First-principles data

(101) surface of α-cristobalite SiO2 with a single-silanol density of 4.9 nm⁻², C atom (in C9H17HfN2O3; bonded to 3 H and N; one of 3 alike) of the adsorbed product of the step O-Hf(C5H5)(NMe2)2* + O3 → O-Hf(C5H5)(NMe2)(NMeCH2-OOOH)* (earlier: HfCp(NMe2)3 binds at O-H and loses NMe2 as HNMe2), coverage 0.61 per nm² by PBEsol ΔSCF on r2SCAN+rVV10 geometries (remark: its lab check passed, but had no case like this; the product may have lower forms) => C 1s XPS binding energy referred to the vacuum level of the surface before adsorption and calibrated to a single measured peak 291.21 eV